Computed values

compound & system & method & remark & result \\
\hline
bcc-Mo(110)/B1-ZrN(001)/bcc-Mo(110) trilayer with 4 atomic layers of ZrN & stacking sequence from the bottom, 6:4:6 surface-cell match, coherency strain at most 2%, relative azimuthal rotation of close-packed rows between neighbours 11° then 11° & DFT (r2SCAN) & this method missed its lab check; an idealized interface & work of adhesion between the ZrN and the upper Mo 2.39 J m⁻² \\
atomic Cl adsorbed on hydroxylated α-Al2O3(0001), with 5.1 terminal OH and 5.1 bridging OH per nm² & at an adsorbate coverage of 0.73 per square nanometre & r2SCAN+rVV10 & not checked against measurements & E$_{slab}$+ads − E$_{slab}$ − E$_{ads}$,free -1.02 eV; E(adsorbate/surface) − E(surface) − ½E(Cl$_2$) 0.29 eV \\
F⁻-mediated hydrolysis of the Si–O linkage in the SiO$_2$ model compound Si(OH)$_2$F-OSiH$_3$ under aqueous conditions & associative pathway, 3 additional explicit waters, etchant concentration 1 mol/L & ωB97M-V/SMD//B3LYP-D4 & this method missed its lab check; the vibrations don't confirm a saddle & electronic energy ΔE of the second TS (transfer of H) measured from the separated reactants -37.7 kJ/mol \\
vacuum-separated ZrO$_2$ (111) slab containing 5 cation planes and constructed from the non-centrosymmetric orthorhombic structure (space group Pca2_1) & polar c axis, coverage of 1 HCl per 46 Å² on each face & one-shot HSE06 on r2SCAN+rVV10 orbitals and geometries & not checked against measurements; it may have no barrier to the lower form; sensitive to the arrangement of H; only metastable; the k-mesh can miss a band edge & electron affinity from the bulk CBM at the positive polar surface 1.58 eV; depth of the bulk conduction band minimum below the vacuum level of the negative polar face 4.09 eV \\